Simulation summary

Crystal; Space group; System; Theory; Remark; Result
ordered GaSb0.25As0.75; P-43m; Sb monovacancy (V_Sb), in the growth environment that most promotes this defect; r2SCAN+rVV10 with HSE06 band edges; further charges may be stable; defect formation energy at mid-gap 2.57 eV
Rh4Zn2AlSn; P4/mmm; (101) surface, ending in half a plane of Zn over 2 Rh; r2SCAN; -; mean of the two principal surface stresses (tension positive) 1.4 N/m